{"formula": "Si", "sg": "Fd-3m, #227", "case": "Co substituting for Si at an undissociated 60° dislocation, Burgers vector 1/2⟨110⟩, line along ⟨110⟩, glide plane (111), core structure: glide set, with a 5/7 ring and its core atoms paired along the line, one defect per 15.4 Å of line", "xc": "dielectric-dependent r2SCAN hybrid on r2SCAN geometries", "remark": "the same calculation in r2SCAN missed its lab check", "binding energy to the dislocation (positive = attractive) for a mid-gap Fermi level, charge state 0 at the core and -1 in the bulk [eV]": 1.70}
{"formula": "SiC", "sg": "F-43m", "case": "Ga on Si's site at the perfect screw dislocation, Burgers vector 1/2⟨110⟩, line along ⟨110⟩, core structure: glide set, reconstructed with a double period, one defect per 12.3 Å of line", "xc": "HSE06 on r2SCAN geometries", "remark": "the same calculation in r2SCAN missed its lab check in Si", "defect–dislocation binding energy for q = -1, positive for attraction [eV]": 0.58, "defect–dislocation binding energy for q = 0, positive for attraction [eV]": 1.38}